Simulation summary

formula; symmetry; case; functional; remark; result
Ti-Mo-Pt compound Ti4Mo3Pt; Pmmm; -; AM05; -; near-Fermi-level density of states (DOS, window half-width ≈ 0.2 eV) 1.024 states/eV per atom
tantalum titanium silicide (TaTiSi2); Pmn21; in the unit cell of ZrTiSi2; LDA; -; near-Fermi-level density of states (DOS, window half-width ≈ 0.2 eV) 0.580 states/eV per atom
barium hafnium antimonide (BaHfSb2); R-3m; -; PBEsol; -; "near-Fermi-level density of states (DOS, window half-width ≈ 0.2 eV) 0.236 states/eV per atom; average v_F 6.143 10⁵ m/s"
Sb2B3P4As; R3m; -; TASK; -; near-Fermi-level density of states (DOS, window half-width ≈ 0.2 eV) 0.231 states/eV per atom
Ba-Sc-Ag compound BaSc2Ag3; P4/mmm; in the unit cell of BaY2Ag3; PBEsol; -; "near-Fermi-level density of states (DOS, window half-width ≈ 0.2 eV) 0.867 states/eV per atom; ħω_p (directional average) 3.576 eV; intraband plasma frequency ω_p (E ∥ ab) 4.011 eV; Drude ħω_p (c-axis component) 2.489 eV; direction-averaged ρλ 15.54 10⁻¹⁶ Ω m²; ρλ figure of merit for basal-plane transport 12.82 10⁻¹⁶ Ω m²"
ZrZnPb2; P4/mmm; at 1.5 GPa; MS-PBEl; -; near-Fermi-level density of states (DOS, window half-width ≈ 0.2 eV) 0.611 states/eV per atom
strontium tin lead silicide (Sr2SnPbSi); Pm; (010) biaxial strain, ε = +2.4%; r2SCAN; -; "near-Fermi-level density of states (DOS, window half-width ≈ 0.2 eV) 0.430 states/eV per atom; E_strained − E_unstrained 9.751 meV/atom; direction-averaged in-plane stress σ_ip (positive for tension) 1.852 GPa"
Ca2HfZrSb4; P2/m; -; PBEsol; -; "near-Fermi-level density of states (DOS, window half-width ≈ 0.2 eV) 0.233 states/eV per atom; polycrystalline shear modulus in the Voigt-Reuss-Hill approximation 31.71 GPa; modulus of elasticity (Hill average) 80.99 GPa; ν_H 0.277; polycrystalline P-wave velocity 3.996 km s⁻¹; S-wave velocity of the polycrystalline material 2.219 km s⁻¹"
Sc-Ag-Cu-Zn compound ScAgCuZn; F-43m; -; HSEsol; -; "near-Fermi-level density of states (DOS, window half-width ≈ 0.2 eV) 0.490 states/eV per atom; average v_F 6.305 10⁵ m/s; polycrystalline shear modulus in the Voigt-Reuss-Hill approximation 26.05 GPa; modulus of elasticity (Hill average) 72.09 GPa; c11 121.2 GPa; c12 94.45 GPa"
Ga4AlN2As3; R3m; under biaxial strain of +1% in the (0001) plane, other dimensions fixed; r²SCAN+D3(BJ); -; near-Fermi-level density of states (DOS, window half-width ≈ 0.2 eV) 0.093 states/eV per atom
V4InSiC2; P-6m2; -; PBEsol; -; "near-Fermi-level density of states (DOS, window half-width ≈ 0.2 eV) 0.582 states/eV per atom; polycrystalline shear modulus in the Voigt-Reuss-Hill approximation 122.0 GPa; modulus of elasticity (Hill average) 302.0 GPa; c11 332.8 GPa; c12 97.30 GPa; c13 136.9 GPa"
Sc-Pd-Ga compound Sc3Pd2Ga; P4/mmm; -; r2SCAN; doubtful: the average over energy may be far from the value at the Fermi level itself, and can even change the other way; near-Fermi-level density of states (DOS, window half-width ≈ 0.2 eV) 0.591 states/eV per atom